DFT results

* CsYZn2Se4 (P-3m1), (0001) surface: r2SCAN+rVV10 ionization energy 1.34 eV